Computed values

DFT-PBEsol predicts that hexagonal MoRu2Ni (space group P-6m2, #187) (external pressure of 6 GPa) has a resistivity from phonons at 300 K (in the basal plane) of 20.51 μΩ cm, a resistivity from phonons at 300 K (along c) of 26.70 μΩ cm, an electron-phonon coupling constant λ of 0.699 and an electrons' mean free path at 300 K of 2.921 nm.
DFT-r2SCAN gives orthorhombic CaIrPd (space group Imma, #74) a calculated band gap of 0.00 eV.
GW (G0W0 from r²SCAN) gives orthorhombic zinc metasilicate (space group Ibam, #72) a calculated smallest direct gap of 6.564 eV.
DFT-PBEsol gives Rb2YScSe2S2 (space group P2/m) a longitudinal speed of sound in a polycrystal of 4.438 km/s, a transverse speed of sound in a polycrystal of 2.585 km/s and an elastic Debye temperature of 286.1 K.
rev-vdW-DF2 gives monoclinic Sr4ZnCdAs4 (space group Cm, #8) an electron effective mass of 0.09 electron masses.
DFT (LDA) predicts that hexagonal Y3PdAl3Ge2 (space group P-62m, #189) has a density of states within about 0.2 eV of the Fermi level of 0.436 states/eV per atom.
DFT-HSE06 predicts that orthorhombic ordered CrSn0.5Ge1.5 (space group Amm2, #38) has a formation energy of 0.54 eV per atom.
revTPSS gives trigonal BaSn2Te3 (space group P-3m1, #164) a volume of 35.6 Å³ per atom.